First-principles data

CoCuAl3 (C2/m), spin-orbit: if heavy
functional: DFT (r2SCAN)
electrical resistivity due to phonon scattering at 300 K in the direction of highest conductivity (r²SCAN plus any spin-orbit coupling correction): 5.43 μΩ cm
resistivity anisotropy ρ_max/ρ_min (r2SCAN, with any spin-orbit correction): 1.80
phonon-limited resistivity at 77 K from the Ziman formula (r2SCAN, including any spin-orbit correction): 0.64 μΩ cm
temperature coefficient of the phonon-limited resistivity at 300 K (r2SCAN, with any spin-orbit correction): 0.407 % per K
Drude relaxation time at 300 K (r2SCAN, with any spin-orbit correction): 32.8 fs
ħω_p (r²SCAN): 4.47 eV

YFe3IrAs12 (R-3)
functional: DFT (PBEsol)
bulk modulus K: 137 GPa

Co5CdIn10 (Pm)
functional: DFT (r2SCAN)
volumetric mass density: 7.97 g/cm3
energy above the convex hull of competing phases: 98 meV per atom
cohesive energy E_c: 2.96 eV per atom
density of states at the Fermi energy: 0.17 per eV per atom

Li2B3C13 (P-6m2)
functional: DFT (r2SCAN)
E_form: -0.07 eV per atom

wurtzite-derived Mg2SbN3 (Cmc21)
functional: r²SCAN+rVV10
shear modulus: 64 GPa
modulus of elasticity: 164 GPa

Fe2GaAl2Te2 (P-3m1)
functional: DFT (r2SCAN)
remark: the magnetic order is undecided
max. atomic moment: 2.30 Bohr magnetons
magnetization: 0.00 T
magnitude of the spin polarization at the Fermi level: 0.00 %
energy by which FM order is favored over the best competing order: -1 meV per magnetic atom

Pa2Fe3Co (Cmcm)
functional: DFT (r2SCAN)
E_form: -0.07 eV per atom

spinel MgGa2O4 (Fd-3m)
functional: DD-r²SCANH with spin-orbit coupling
lowest direct band-to-band transition energy minus band gap in DD-r2SCANH: 0.00 eV

NaGaSi7P2 (P21/m)
functional: hybrid DFT (HSE06)
E_form: -0.19 eV per atom

Tl3ScSi2Te6 (P-31c)
functional: r²SCAN+rVV10
bulk modulus K: 30 GPa

BeGeP2 (I-42d)
functional: ensemble Monte Carlo (on r²SCAN's valleys corrected by HSE06)
electron drift velocity reduction from E_peak to 2E_peak: 8 %
peak electron drift velocity: 1.06 10⁷ cm/s
field E at which electron v_d reaches 90% of v_max: 44 kV/cm
Monte Carlo electron mobility along the field: 590 cm²/Vs
average carrier energy for electrons under a 20 kV/cm applied field: 0.057 eV
transient electron drift velocity averaged over the initial 50 nm at 20 kV/cm: 0.60 10⁷ cm/s

4H-silicon carbide, temperature: 300
functional: hybrid DFT (HSE06)
highest principal lattice thermal conductivity at 300 K from the Peierls–Boltzmann equation with the HSE06 hybrid functional: 468.62 W/m-K
isotopically pure mean κ_L at 300 K (HSE06, BTE): 495.67 W/m-K
HSE06-BTE ratio of four-phonon to total scattering for heat-conducting modes at T = 300 K: 1.1 %
mean free path above which phonons carry half of the heat at 300 K (Boltzmann transport, HSE06): 821.9 nm
lattice thermal conductivity along the a axis at 300 K from the Boltzmann transport equation with HSE06: 468.62 W/m-K
BTE-calculated LTC along the b axis at 300 K using HSE06: 468.62 W/m-K
experimental value: thermal conductivity 4.8 W/(cm K), or 480 W/(m K) (4H, single crystal, 5e+15 carriers per cm³, in the basal plane, 298 K, n-type, steady-state temperature difference)

Ti2InN (P4/nmm)
functional: DFT (r2SCAN)
volume per atom: 14.8 A^3/atom

Sr2SiO4 (P21/c)
functional: hybrid DFT (HSE06)
calculated bandgap energy: 6.25 eV

NaBiSe2 (Fd-3m), temperature: 600, bands: hse06, carriers: electrons, doping: 19
functional: r²SCAN's bands fitted to HSE06's (with spin-orbit coupling)
electronic band gap used (HSE06 hybrid functional, spin-orbit effects included): 1.38 eV

cubic double perovskite strontium aluminum tantalate, temperature: 300
functional: DFT (r2SCAN)
phonon thermal conductivity κ_ph in the direction where it is highest, from the Boltzmann equation with r2SCAN at 300 K: 9.44 W/m-K
lattice contribution to the thermal conductivity at 300 K (directional average, single isotope per element, r2SCAN + BTE): 9.46 W/m-K
proportion of heat-carrying phonon scattering due to four-phonon interactions in an r2SCAN BTE calculation at 300 K: 15.4 %
phonon MFP at 50% of cumulative κ_L at 300 K from the Boltzmann transport equation with r2SCAN: 7.0 nm
r2SCAN-BTE κ_l ∥ a at 300 K: 9.44 W/m-K
component of the lattice thermal conductivity tensor along b at 300 K (DFT-r2SCAN, BTE): 9.44 W/m-K

KNaCaSiS4 (I212121)
functional: hybrid DFT (HSE06)
volume per atom: 23.3 A^3/atom

Mg2Fe3GeSi2N8 (P1)
functional: DFT (r2SCAN)
remark: the magnetic order is undecided
max. atomic moment: 3.38 Bohr magnetons
magnetization: 0.26 T
magnitude of the spin polarization at the Fermi level: 100 %
energy by which FM order is favored over the best competing order: -242 meV per magnetic atom

Fe2CoNi (Pmmm), (102) surface
functional: DFT (r2SCAN)
WF: 4.80 eV

Ba4Sr4PbFe4Hf2O16Br6 (P-4m2)
functional: r²SCAN+U
calculated bandgap energy: 1.71 eV

post-titanite CaGe2O5
functional: hybrid DFT (HSE06)
calculated bandgap energy: 4.89 eV

Li5Ni4GaTi2O12 (C2)
functional: DFT (r2SCAN)
bulk modulus K: 153 GPa

Nd2Zn6PbGe2 (Amm2), (122) surface
functional: DFT (r2SCAN)
surface formation energy: 0.92 J/m2

Sn2SeS (Pmc21), (010) surface
functional: r²SCAN+rVV10
surface formation energy: 0.36 J/m2

PON (I212121)
functional: G₀W₀@r²SCAN
minimum vertical band gap from one-shot GW with spin-orbit coupling: 8.58 eV
calculated G0W0+SOC direct–fundamental gap difference: 0.52 eV

YMg3Pd4GeSb3 (P-43m)
functional: r²SCAN+rVV10
E_form: -0.70 eV per atom

TaNbN2 (P-3m1)
functional: DFT (r2SCAN)
net spin moment: 0.00 μ_B/atom

HfIr3H (P4mm)
functional: DFT (r2SCAN)
volumetric mass density: 19.74 g/cm3
cohesive energy E_c: 6.65 eV per atom
density of states at the Fermi energy: 0.243 per eV per atom

Ca2FeOsO6 (P21/c)
functional: r²SCANh
net spin moment: 0.00 μ_B/atom

stannite Cu2ZnSiTe4 (I-42m)
functional: r²SCAN+rVV10, harmonic
1D u_rms(Cu) at 298 K (r2SCAN+rVV10): 0.124 angstrom

LaMn3 (Pm)
functional: DFT (r2SCAN)
volume per atom: 21.2 A^3/atom

Sn4Sb (C2/m)
functional: DFT (r2SCAN)
transport spin polarization (negative if minority spins dominate): 0.00 %
minimum plasma frequency over all directions: 7.90 eV
largest principal value of the plasma frequency tensor: 8.44 eV
resistivity × mean free path (ρλ): 9.3 10⁻¹⁶ Ω m²
ρλ along the best axis: 8.7 10⁻¹⁶ Ω m²
resistivity times electron mean free path along the axis where the product is largest: 9.9 10⁻¹⁶ Ω m²